Simulation summary

Cd3Hg2S4Se (I-4m2, no. 119), Bi-for-S substitution by r2SCAN+rVV10, against HSE06's band edges => defect's donor level, below the conduction-band bottom 0.40 eV, defect's acceptor level, above the valence-band top 0.84 eV, defect's deepest level, from the nearer band edge 0.40 eV, peak of the defect's emission 0.55 eV, defect's classical barrier to capture 0.27 eV
Co2Ga4Mn (P4/mmm, no. 123) by r2SCAN, by a search for non-collinear orders => net moment with spins free to turn 0.00 μB per formula unit